Calculated properties

Crystal & Space group & Theory & Result \\
\hline
monoclinic MgBe$_2$Se$_3$ & Cc, No. 9 & r2SCAN meta-GGA & average QTAIM atomic volume of Mg 6.6 Å³; average QTAIM atomic volume of Be 2.4 Å³; average QTAIM atomic volume of Se 36.0 Å³ \\
tetragonal MnFe$_4$B$_2$P & I4/mcm, No. 140 & r2SCAN meta-GGA & average QTAIM atomic volume of Mn 8.7 Å³; average QTAIM atomic volume of Fe 9.8 Å³; average QTAIM atomic volume of B 8.2 Å³; average QTAIM atomic volume of P 13.9 Å³ \\
orthorhombic Y$_2$NiPd & Pmc2$_1$, No. 26 & r2SCAN meta-GGA & average QTAIM atomic volume of Y 16.6 Å³; average QTAIM atomic volume of Ni 24.0 Å³; average QTAIM atomic volume of Pd 27.6 Å³ \\
FeSb2O4 & P42/mbc & r2SCAN+U & average QTAIM atomic volume of Fe 9.3 Å³; average QTAIM atomic volume of Sb 23.2 Å³; average QTAIM atomic volume of O 14.0 Å³ \\
monoclinic MgInF$_3$ & C2/m, No. 12 & r2SCAN+rVV10 & average QTAIM atomic volume of Mg 4.4 Å³; average QTAIM atomic volume of In 29.7 Å³; average QTAIM atomic volume of F 15.0 Å³ \\
hexagonal LaSi$_3$ & P6$_3$/mmc, No. 194 & r2SCAN meta-GGA & average QTAIM atomic volume of La 21.5 Å³; average QTAIM atomic volume of Si 19.3 Å³ \\
triclinic C$_{20}$H$_{14}$Br$_2$O$_2$ & P$\bar{1}$, No. 2 & r2SCAN+rVV10 & average QTAIM atomic volume of C 10.0 Å³; average QTAIM atomic volume of H 6.7 Å³; average QTAIM atomic volume of O 14.3 Å³; average QTAIM atomic volume of Br 35.2 Å³ \\
monoclinic LiCa$_2$PuTe$_4$ & P2/m, No. 10 & r2SCAN+rVV10 & average QTAIM atomic volume of Li 4.5 Å³; average QTAIM atomic volume of Ca 14.7 Å³; average QTAIM atomic volume of Pu 23.0 Å³; average QTAIM atomic volume of Te 47.8 Å³ \\
rhombohedral Ti$_3$VSb$_2$(PO$_4$)$_6$ & R3, No. 146 & r2SCAN+U & average QTAIM atomic volume of Ti 7.8 Å³; average QTAIM atomic volume of V 10.4 Å³; average QTAIM atomic volume of Sb 20.2 Å³; average QTAIM atomic volume of P 2.9 Å³; average QTAIM atomic volume of O 15.9 Å³ \\
Ca2Cu2Sn & C2/c & r2SCAN meta-GGA & average QTAIM atomic volume of Ca 14.7 Å³; average QTAIM atomic volume of Cu 22.3 Å³; average QTAIM atomic volume of Sn 35.3 Å³ \\
monoclinic Cu$_3$Au$_2$ & C2/m, No. 12 & r2SCAN meta-GGA & average QTAIM atomic volume of Cu 11.4 Å³; average QTAIM atomic volume of Au 18.0 Å³ \\
Sc5AgZn4 & P4/mmm & r2SCAN meta-GGA & average QTAIM atomic volume of Sc 12.3 Å³; average QTAIM atomic volume of Ag 27.4 Å³; average QTAIM atomic volume of Zn 24.7 Å³ \\